Simulation summary

Task: estimate the DFT-r2SCAN result for La2MnRuGa2 (No. 115).
Answer: average volume per atom 22.7 Å³/atom

Q: What does DFT-r2SCAN give for SrSF (I4/mmm)?
A: The average volume per atom is 20.5 Å³/atom.

Task: estimate the r2SCAN+rVV10 result for CaBiHgO3 (No. 164).
Answer: net spin moment 0.00 μB per atom

Q: What does VASP (PBE) give for the Ba center in GaN?
A: The trap level above the valence band edge is 0.8466 eV, the DLTS peak position is 517 K, the PL emission energy is 2.26 eV and the radiative electron capture coefficient is 0.519 10⁻¹³ cm³/s.

Task: estimate the DFT-r2SCAN result for LaPdIn2 (No. 63).
Answer: heat of formation -0.77 eV/atom

Task: estimate the DFT code (r2SCAN) result for 3C-SiC grown at T = 2200 °C with anion share 1 and doped with B to a concentration of 10^16.5 cm^-3.
Answer: log₁₀(p/cm⁻³) 16.44, acceptor level above the valence band maximum 0.112 eV and supersaturation Δμ -1.70 eV

Task: estimate the PET-MAD, on a structure that it relaxed and DFT didn't result for Ti3B2C2(10-17) (No. 166).
Answer: E_ads(Cl) (MLIP relaxation and energy) -2.14 eV, OH adsorption energy from relaxation with a machine-learned potential -1.89 eV and difference in adsorption energies (Cl minus OH) from geometry optimisation with a machine-learned force field -0.24 eV

Q: What does optB86b-vdW give for PbF4 (No. 139)?
A: The heat of formation is -1.90 eV/atom.
When PbF4 (I4/mmm) is measured, the formation enthalpy is -225.1 kcal/mol (single crystal, 298 K).

Q: What does DFT-r2SCAN give for the (10-17) surface of NaLuO2 (R-3m)?
A: The surface energy is 0.98 J/m2.

Q: What does r2SCAN+rVV10 give for the (110) surface of Sc3AlH (Pm-3m)?
A: The work function Φ is 2.94 eV.

Task: estimate the DFT-r2SCAN result for Ir5Ga4Bi(001) (No. 123).
Answer: work function Φ 4.11 eV

Task: estimate the DFT-r2SCAN result for CsGaF4 (No. 123).
Answer: average volume per atom 16.2 Å³/atom

Q: What does r2SCAN+rVV10 give for the (101) surface of Cd3GeO5 (P4/nmm)?
A: The semilocal ionisation potential IP = E_vac − E_V is 6.36 eV and the depth of the conduction band minimum below the vacuum level in semilocal DFT is 5.36 eV.

Q: What does DFT-HSE06 give for ScGaO3 (No. 185)?
A: The calculated band gap is 4.99 eV.

Q: What does our DFT code (PBE, 216 sites) give for the NV⁻ center in diamond with Ge at the cap site under (+1.2, +1.2, 0)% strain?
A: The longitudinal zero-field splitting is 1867 MHz and the Fermi contact interaction for carbon-13 at C1 is 119 MHz.

Q: What does HSE with spin-orbit coupling, exact exchange interpolated by composition give for +0.3%-strained GaSb?
A: The lowest indirect valley (X or L) energy above the direct valley is 0.186 eV.